Task: estimate the DD-PBE0 result for interstitial oxygen in amorphous InGaZnO4 quenched at 3 K/ps (site forming a peroxide in charge state 0, one O bonded to Ga (2.02 Å) and In (2.22 Å), the other to two In (2.16 and 2.24 Å)) (remark: a learned potential made the glass; not checked against measurements, and a related check on crystals missed; a single hole may be bound too weakly; one site in one model).
Answer: charge-state transition level (0/1−) under the CBM 1.18 eV, charge-state transition level (1−/2−) under the CBM 1.67 eV, charge-state transition level (0/1−) referenced to the VBM 2.50 eV and charge-state transition level (1−/2−) referenced to the VBM 2.01 eV